Simulation summary

Formula  Symmetry  Case  Theory  Remark  Result
breakup of surface-bound CH3OH into adsorbed CH3 and OH fragments on the (110) face of molybdenum already carrying 2.9 (CH3)3CN per square nanometer  -  periodic surface cell of 1.75 square nanometres  harmonic transition-state theory on RPBE//rev-vdW-DF2  a structure isn't fully relaxed; a lower path, on which other bonds change too, may exist  log10 of the backward rate constant in s⁻¹ (300 °C, per site at unit coverages) -11.5; log10 of the reaction probability per collision from the gas (300 °C, if the layer doesn't block it) -17.1
fcc Cu Σ7(321)[-111] symmetric tilt GB with W solute  -  on Cu sites, solute coverage 4.18 atoms/nm²  LAK + Landauer transport  the same calculation in r2SCAN missed its lab check on pure metals' clean boundaries; may not be converged  specific resistance added to the clean boundary's 0.776 fΩ m²; specific resistance 0.938 fΩ m²; mean electron reflection probability 51.7 %; Landauer conductance per area 0.5514 ×10¹⁵ S/m²
Ir(111)-(2×2) with 0.25 ML of O in fcc sites  -  C atom (bonded to 3 H and B; one of 3 alike) of intact adsorbed BMe3, coverage 0.98 × 10¹⁴ cm⁻²  r2SCAN+rVV10  -  shortest bond length C-H 1.09 Å; longest bond length C-H 1.10 Å; bond length C-B 1.61 Å; height above the adsorbate-free surface's top heavy atom 2.0 Å
NH3-facilitated water attack on cluster-modeled SiCN (Si(CH3)3-NHSiH3) with Si-N bond rupture in an aqueous medium  -  3 additional explicit water molecules, 1 M etchant, associative mechanism  ωB97M-V/C-PCM//B3LYP-D4  this method missed its lab check; in ωB97M-V/SMD it lies below a neighboring minimum, so is no barrier from that side  Gibbs energy of the second transition state relative to the separated reactants (Si-N breaks and H transfer, 25 °C) 113.2 kJ/mol
Mo grain-boundary diffusion in fcc Rh along the Σ5 (210)[001] symmetric tilt boundary  -  -  RPBE  the same calculation in r2SCAN missed its lab check  activation energy including any defect formation (along [001]) 1.95 eV; activation energy including any defect formation (along [1-20]) 2.23 eV; activation energy in the easiest direction minus the bulk's -1.74 eV; activation energy in the easiest direction minus the bulk's, plus the segregation energy -1.79 eV
Aurivillius-phase SrBi2Ta2O9  #36  Mn-for-Sr substitution (MnSr)  HSE  this method missed its lab check on levels  zero phonon line (electron capture at charge +1) 2.16 eV; relaxation energy (electron capture at charge +1) 1.96 eV; mean phonon energy (electron capture at charge +1) 63 meV; classical barrier to nonradiative capture (electron capture at charge +1) 0.01 eV
4H-SiC  -  Cl-for-C substitution paired with a vanadium-for-Si substitution, 4H polytype, charge +2, spin 1, on the quasi-cubic site of C and the quasi-cubic site of Si, about C3v symmetry, nucleus: V with 4 C at 1.98 to 2.41 Å and 1 Cl at 2.35 Å, part of the defect and with the most spin  PBEsol on HSE06 geometries  not checked against measurements  quadrupole coupling eQVzz/h of ⁵¹V -5.82 MHz
Cl on O's site in amorphous In-Zn oxide (In:Zn = 2:1)  -  at an O site originally bonded to Zn at 1.96 Å, Zn at 2.04 Å, In at 2.13 Å, In at 2.20 Å, Fermi level at the conduction band minimum, against ½Cl2 and ½O2  DD-PBE0  a learned potential made the glass; not checked against measurements; one site in one model  formation energy (charge +1) 1.61 eV
gaseous ZrF(NMe2)  -  name: (dimethylamido)fluorozirconium  binary-encounter-Bethe (BEB) theory on G0W0 levels//ωB97X-D3(BJ)  not checked against measurements; a ground state's spin is unsure  total electron-impact ionization cross section at 8 eV 0.658 Å²; total electron-impact ionization cross section at 10 eV 1.63 Å²; total electron-impact ionization cross section at 12 eV 2.62 Å²; total electron-impact ionization cross section at 15 eV 4.18 Å²; total electron-impact ionization cross section at 20 eV 7.29 Å²; total electron-impact ionization cross section at 30 eV 11.5 Å²
one adsorbed Ta atom on an Pd(100) substrate  -  -  GGA-PBEsol  the adatom is metastable, as it's lower once it enters or rearranges the surface  energy change on exchange with a surface atom -1.439 eV
partially Br-substituted Ge(110):H (one H per top Ge atom, 4.4 H nm⁻² exchanged for Br)  -  removal of one surface atom as GeBr2(g), in-plane supercell area: 1.36 nm2  HSE06//r2SCAN+rVV10  not checked against measurements; an upper bound  removal energy (at the easiest site found, with any ligands taken from the surface) 2.91 eV
adatom of Ni on the Se face of free-standing Janus 2H-WSSe monolayer  -  -  rev-vdW-DF2  -  most stable charge with Fermi level in mid gap 0.00 e